Q: What does optB88-vdW//rev-vdW-DF2 give for the reaction dmap* + N2H4* → Hdmap* + NH2NH* on Ni(111) (Hdmap: 1-dimethylamino-2-propanol, dmap: 1-dimethylamino-2-propoxide) (remark: not checked against measurements)?
A: The energy of reaction with all species adsorbed separately is 0.34 eV.

Task: estimate the DD-r²SCAN result for a Zn_Si center in diamond cubic Si (ground-state configuration in each charge state).
Answer: Ω_rel for q = -2 with E_F at the valence-band maximum 1.3 Å³, relaxation volume in charge state -2 with the Fermi level at the conduction band minimum 6.8 Å³, strain derivative of the defect formation energy, dE_f/dε, for biaxial tension in the (001) plane, q = -2, E_F at the VBM -10 meV/% and linear coefficient of E_f(ε) for uniaxial stress in the [110] direction, ε > 0 in tension, charge state -2, ε_F at the VBM -5 meV/%

Task: estimate the transition-state theory with Eckart tunneling on PBE0-D3(BJ)//ωB97X-D3(BJ) result for BCl3 + NH3 → BCl2NH2 + HCl (gas-phase protonolysis) (remark: the same calculation in ωB97M-V missed its lab check on rates).
Answer: log₁₀ of the rate coefficient in cm³ molecule⁻¹ s⁻¹ at 100 °C in the high-pressure limit -14.2, log₁₀ of the rate coefficient in cm³ molecule⁻¹ s⁻¹ at 200 °C in the high-pressure limit -13.9, log₁₀ of the rate coefficient in cm³ molecule⁻¹ s⁻¹ at 300 °C in the high-pressure limit -13.8 and log₁₀ of the rate coefficient in cm³ molecule⁻¹ s⁻¹ at 400 °C in the high-pressure limit -13.6

Task: estimate the r2SCAN result for an O atom (bonded to 1 In and 2 Ga; 2.55 Å from the defect) at interstitial H (charge +1; as a hydroxyl; nearest metals Ga at 2.6 Å, Zn at 2.6 Å, Ga at 2.6 Å, Ga at 2.9 Å and Ga at 3.3 Å) in amorphous InGaZnO_x (In/Ga/Zn molar ratio 2/3/1) (remark: such values missed their lab check; a learned potential made the glass).
Answer: C_Q(¹⁷O) 6.12 MHz and asymmetry η_Q of the quadrupole coupling tensor 0.35

Task: estimate the optB88-vdW on rev-vdW-DF2 geometries result for an ordered monolayer of the amine C4H11N (R-NH2 → RNH2*, R = butyl) on unmodified tungsten (110) (remark: this kind of calculation missed its lab check).
Answer: energetically most favorable coverage on a per-molecule basis (out of 3.54, 4.04 and 4.72) 3.54 molecules/nm²

Q: What does harmonic transition-state theory on RPBE//rev-vdW-DF2 give for the reaction Ru(PhEt)(chd)* → Ru(cyclo[CH2CHCHCHCHCH])(PhEt)* + H* on Ru(0001) precovered with 7.5 O per nm² (1.59 nm² cell, PhEt: ethylbenzene, chd: 1,3-cyclohexadiene) (remark: any barrier to entering the layer is left out; may be too fast, as any rise to the separated fragments isn't counted)?
A: The log10(reaction probability per collision from the gas) at 300 °C, site blocking by the layer ignored is -13.8.

Task: estimate the rev-vdW-DF2//r²SCAN+rVV10 result for the reaction CoCp2 → Co(C5H5)* + C5H5* (CoCp2 = bis(cyclopentadienyl)cobalt) at a full inhibitor layer of acetylacetone (enol) (bound by Hacac → C5H7O2* + ½ H2; 2.7 per nm²) on bare Co(0001) (1.47 nm² cell) (remark: not checked against measurements; a structure isn't fully relaxed; a surface atom is drawn up, over an unknown barrier; from a constrained structure, not a true saddle; the inhibitors move aside, over an unknown barrier).
Answer: energy of the transition state with respect to the separated reactants 4.47 eV, E_TS − E_IS, with the adsorbed state as initial state (IS) 5.06 eV and transition-state energy difference between the inhibited and uninhibited surfaces (inhibited − uninhibited, each at its best site) 5.34 eV

Q: What does LAK on r²SCAN geometries give for an H atom (neighbours Ga at 1.55 Å (which has 3 O), Ga at 2.00 Å (4 O); nearest O at 2.24 and 2.72 Å) at an O vacancy holding one H (charge 0; as H on metal; the missing O was bonded to 3 Ga; nearest metals Ga at 1.9 Å, Ga at 1.9 Å, Ga at 2.5 Å, Ga at 3.3 Å and Ga at 3.3 Å) in amorphous InGaZnO_x (In/Ga/Zn molar ratio 1/3/2) (remark: not checked against measurements; a learned potential made the glass; this form is never the stable one in HSE06)?
A: The one-third of the trace of the ¹H hyperfine tensor is 5 MHz, the smallest-magnitude principal value of the ¹H hyperfine tensor is 3.4 MHz, the ¹H hyperfine interaction along the principal axis of second-strongest coupling is 4.3 MHz and the principal ¹H hyperfine coupling constant of greatest magnitude is 7.4 MHz.

Q: What does PBEsol on HSE06 geometries give for a Mn_Si center in 4H-SiC (4H polytype, charge -2, spin 5/2, on the hexagonal site of Si, about C3v symmetry, nucleus: Mn with 4 C at 2.06 to 2.07 Å, part of the defect and with the most spin) (remark: transition-metal guests' couplings missed their lab check; the orbital term is left out, and may be large)?
A: The ⁵⁵Mn isotropic hyperfine coupling constant is -58.8 MHz and the axial hyperfine constant b(⁵⁵Mn) (A∥ = A_iso + 2b) is -0.23 MHz.

Q: What does HSE06 (partly with r²SCAN force constants) + T-matrix and Boltzmann transport give for a La_C center in C (space group Fd-3m) (defects of charge +1, ignoring scattering from mobile carriers) (remark: the same calculation in r2SCAN missed its lab check on dopants that give free carriers; from a small supercell, whose images affect the defect strongly)?
A: The lattice thermal conductivity κ_L (300 K, 1e17 defects/cm³) is 2570 W/(m·K), the lattice thermal conductivity at 300 K for a defect concentration of 1 × 10¹⁸ cm⁻³ is 2300 W/(m·K), the phonon thermal conductivity at 300 K and a defect density of 1 × 10¹⁹ cm⁻³ is 1380 W/(m·K) and the lattice thermal conductivity (LTC) with 1 × 10^20 defects/cm^3 at T = 300 K is 402 W/(m·K).

Task: estimate the TASK result for CrB-type VB (remark: not checked against measurements).
Answer: ballistic conductance per unit area across the (111) plane 0.539 ×10¹⁵ S/m² and mean ballistic G/A, averaged over all planes 0.556 ×10¹⁵ S/m²

Task: estimate the LDA on r²SCAN+rVV10 geometries result for a free-standing (100) film of 5 cation layers cut from monoclinic (P21/c) ZrO2 (bare) (remark: not checked against measurements).
Answer: surface energy σ (mean of both faces) 2.09 J m-2, energy measured from that of the bulk P21/c monoclinic structure 721.4 meV per cation and absolute value of the vacuum-level discontinuity across the film 0.24 eV

Task: estimate the r²SCAN+rVV10 result for the etch step (*O)3Si(CF3) + H2O(g) → (*O)3Si(OH) + CHF3(g) (H2O replacing CF3) on OH-terminated SiO2(101) (α-cristobalite, single silanols, 4.9 OH nm⁻²) (1.63 nm² surface cell) (remark: this method missed its lab check on barriers; a higher saddle may lie on the way).
Answer: E(TS) − E(adsorbed reactants) 1.57 eV, energy of the transition state with respect to the infinitely separated reactants 0.99 eV and E_a,rev (from adsorbed products) 2.82 eV

Q: What does RPBE//rev-vdW-DF2 give for the reaction SiCl3OH* → SiCl3* + OH* on Ru/Si-terminated CsCl-type RuSi(110) (remark: DFT didn't follow the whole path)?
A: The E_TS relative to the gas-phase reactant is 1.43 eV.

Q: What does HSE06 on r²SCAN geometries give for an O atom (bonded to 2 In, 1 Ga and 1 Zn at 1.84 to 2.30 Å) in InGaZnO4 in the amorphous phase (defect-free quenched configuration #2) (remark: such values missed their lab check; a learned potential made the glass; the sign means little, as η is near 1)?
A: The C_Q(¹⁷O) is -3.15 MHz.

Q: What does HSE06-D3(BJ)//r²SCAN+rVV10 give for HfCl4 adsorbed on a full inhibitor layer of acetylacetone (enol) (bound by Hacac + OH* → C5H7O2* + H2O; 3.6 per nm²) on amorphous Al2O3 with 7.2 OH per nm² (1.11 nm² cell) (remark: not checked against measurements; one patch of a glass that a learned potential made; the slab has a lower form)?
A: The energy of molecular adsorption, with negative values meaning bound is -1.69 eV.

Task: estimate the r²SCAN+rVV10 result for Si-doped 180° (110) domain wall (Si on the Hf site) in the polar orthorhombic Pca2_1 phase of Hf0.5Zr0.5O2 (with the tetragonal pattern reversed and the polar layers in register, cations ordered in planes that alternate along c, charge 0, defect at (0.5, 0.5, 0) of the non-polar parent's cell, one defect per 74 Å² of wall, wall moving with oxygen crossing the cation plane) (remark: not checked against measurements; depends on the cell's width).
Answer: energy barrier for moving the defect-free domain wall over the same wall area 0.245 eV

Task: estimate the scalar-relativistic r²SCAN result for an isolated pair of neutral Sc and Se atoms (lowest electronic state found, positive if the Se end is positive).
Answer: dipole moment at R = 2 Å -4.50 D

Q: What does harmonic transition-state theory on rev-vdW-DF2 give for SiBrCH3* → CH3* + SiBr* on Mo(110) (remark: this method missed its lab check on barriers; a reactant or product has no intact minimum)?
A: The common logarithm of the rate constant of the back reaction in s⁻¹ per site, at 300 °C and unit coverages is 2.8.

Task: estimate the ωB97M-V//ωB97X-D3(BJ) result for the gas-phase bond cleavage of CF3CF=CHF giving CHFCFCF2 + F (parent molecule: (Z)-1,2,3,3,3-pentafluoropropene) (remark: not checked against measurements).
Answer: ΔE_diss(0 K) 5.04 eV

Q: What does r²SCAN+rVV10 give for pseudomorphic Os/Ag(111)?
A: The epitaxial strain vs. relaxed hcp (0001) of the film material (tension > 0) is 5.6 %.

Q: What does PBEsol give for the Σ21(541) STGB (tilt axis [-111]) in fcc-Al (remark: not checked against measurements; the work of separation may be too high)?
A: The separation energy is 1.84 J m-2.

Q: What does HSE06 give for an O vacancy with added F near the interface of amorphous SiO2 on amorphous InGaZnO4 (2.2 Å into the amorphous InGaZnO4 from interface 2) (remark: one site in one model; not checked against measurements)?
A: The binding energy of F relative to a free F atom (positive if bound), charge state +1 before and after binding is 5.50 eV.

Task: estimate the RPBE on rescaled r²SCAN geometries result for a free-standing 1.75 nm thick (0001) film of MoP (space group P-6m2) (11 atomic layers thick, Mo-terminated top and bottom, top side covered with 5.5 ordered F adatoms per nm²).
Answer: N(E_F) per atom of the conductor 0.587 states/(eV atom)